Computed values

V3Al [P4/mmm, no. 123], Ta incorporated on the vanadium sublattice (Ta_{V}) (9-fold site), 16.7% Ta substitution by r2SCAN+rVV10 → density of states within about 0.4 eV of the Fermi energy 0.771 states/eV per atom
V7Rh [I4/mmm, no. 139], Mo incorporated on the vanadium sublattice (Mo_{V}) (next to 1 Rh and 13 V), sublattice concentration 1/28 by HSE → density of states within about 0.4 eV of the Fermi energy 0.686 states/eV per atom